Crystal	Symmetry	System	Functional	Remark	Result
PdGe64	R-3m	Ag_i center	a hydrogen-like model (on r2SCAN's band mass)	a hydrogen-like estimate	defect donor level below the conduction band edge 0.00 eV; ionization energy of the deepest defect level, measured from the nearer band edge 0.00 eV
Al2Ag2SeS3	C2	Pt_Al center	r2SCAN, against HSE06's band edges	-	defect donor level below the conduction band edge 2.10 eV; E_A − E_V 1.58 eV; ionization energy of the deepest defect level, measured from the nearer band edge 1.33 eV
Cs2In2Sb3	P21/c	interstitial Ag	r2SCAN+rVV10, against HSE06's band edges	-	defect donor level below the conduction band edge 0.49 eV; E_A − E_V 0.98 eV; ionization energy of the deepest defect level, measured from the nearer band edge 0.49 eV
MgBeSn2As4	I-4	interstitial Ni	r2SCAN+rVV10, against HSE06's band edges	-	defect donor level below the conduction band edge 1.01 eV; ionization energy of the deepest defect level, measured from the nearer band edge 0.26 eV